DFT results

When a Na atom occupying a vanadium lattice site (7-fold site) in V5S4 (I4/m, No. 87) (1 in every 15 substituted) is calculated with r2SCAN, the a is 9.006 angstrom, the length of lattice vector c is 3.230 angstrom, the doped-site bond distance d_avg, averaged over the 7 nearest neighbours is 2.570 angstrom and the relative variation of the volume per atom is 3.717 %.

We ran HSE06 on a Ta atom occupying a Sc lattice site in ScAl2 (P6_3/mmc, No. 194) (1 in every 12 substituted) and found that its substitutional energy is 0.94 eV.